DFT results

| compound | symmetry | system | theory | remark | net magnetic moment μ [μ_B/atom] |
|---|---|---|---|---|---|
| orthorhombic RuNb2Cr2N5 | Imm2, no. 44 | - | r²SCAN | - | 0.5 |
| tetragonal NdCuSn3 | I4mm, no. 107 | - | PBEsol+SOC | not the ground state | 0.7 |
| tetragonal TaCo5Zn4 | P4/mmm, no. 123 | fixed TaPd5Zn4 cell | HSE | - | 0.9 |
| NaCl-type neptunium bismuthide | - | - | MS-PBEl | - | 2.0 |